According to r2SCAN + harmonic transition-state theory, I_{i} diffusion in orthorhombic TiSi (space group Pnma, No. 62) (parallel to [100], the direction of highest diffusivity, in 1 bar HI + 1 bar H2, treated as a dilute solid solution with no compound phases, at equilibrium I replaces one Si and pushes it off its site) (remark: not checked against measurements; the lowest interstitial has a host atom off its site, which may take a high barrier to reach; in the undisturbed crystal it would dissolve less, bind to vacancies much more strongly and perhaps move faster; the small cell strains the interstitial, raising its energy; the small cell strains the saddle, raising its energy; one saddle of the network is mostly a move of host atoms, with an assumed prefactor) has a log₁₀ of the permeability Φ (atoms m⁻¹ s⁻¹) at 100 °C of -124.7, a log₁₀ of the permeability Φ (atoms m⁻¹ s⁻¹) at 400 °C of -61.6 and a log₁₀ of the permeability Φ (atoms m⁻¹ s⁻¹) at 800 °C of -32.3.